DFT results

1. N vacancy with added H and F near the interface of Al2O3 on GaN(0001), 1.5 Å deep in GaN, interface 1, Ga-face (0001) GaN/Al2O3: HISS (remark: one site in one model; its depth differs with its charge; the same calculation in HSE06 missed its lab check) thermodynamic charge-state transition energy (+3/+1) from the valence band top of GaN 2.24 eV
2. C on Ga's site with added H near the interface of Si3N4 on the polar faces of GaN, 5.7 Å into the GaN from interface 1, the Ga face, (0001), of GaN against Si3N4: HSE06 (remark: one site in one model; a metastable level; the passivant doesn't stay bonded at the defect; this method missed its lab check) thermodynamic charge-state transition energy (+2/+1) from the valence band top of GaN 2.41 eV, thermodynamic charge-state transition energy (+1/0) from the valence band top of GaN 2.12 eV
3. Ga dangling bond (backed by three N) after S addition, near the interface of SiO2 on the polar faces of GaN, 0.7 Å deep in GaN, interface 1, Ga-face (0001) GaN/SiO2: HSE06 (remark: one site in one model; one charge is only metastable; a lower structure may be missing; the passivant also bonds to other atoms; includes a wider rearrangement of the stack; its depth differs with its charge; this method missed its lab check) thermodynamic charge-state transition energy (+3/+2) from the valence band top of GaN -0.18 eV